Computed values

ωB97X-D3(BJ) predicts that gaseous SeO(OH)⁻ (singlet, anion of: hydroxooxoselenium) has a zero point energy (ZPE) of 0.425 eV.
ωB97X-D3(BJ) gives gaseous Ni(OH)2⁻ (doublet, anion of: dihydroxonickel) a zero point energy (ZPE) of 0.674 eV, a lowest harmonic frequency of 148 cm⁻¹ and a highest harmonic frequency ω_max of 3846 cm⁻¹.
ωB97X-D3(BJ) gives gaseous PH2(NEtMe)⁺ (doublet, cation of: (ethylmethylamino)phosphine) a zero point energy (ZPE) of 3.529 eV.
ωB97X-D3(BJ) predicts that gaseous Hf(SMe)4 (name: tetrakis(methanethiolato)hafnium) has a zero point energy (ZPE) of 4.273 eV.
ωB97X-D3(BJ) gives gaseous PH2(SH) (name: (sulfanyl)phosphine) a zero point energy (ZPE) of 0.753 eV, a lowest harmonic frequency of 225 cm⁻¹ and a highest harmonic frequency ω_max of 2762 cm⁻¹.
ωB97X-D3(BJ) gives gaseous Ge(NMe2)2⁺ (doublet, cation of: bis(dimethylamido)germanium) a zero point energy (ZPE) of 4.459 eV.
ωB97X-D3(BJ) predicts that gaseous Al(SiMe3)Cl2 (name: dichloro(trimethylsilyl)aluminium) has a zero point energy (ZPE) of 3.147 eV.
ωB97X-D3(BJ) gives gaseous Cu(acac)(CNMe)⁺ (doublet, cation of: (acetylacetonato)(methyl isocyanide)copper) a zero point energy (ZPE) of 4.412 eV.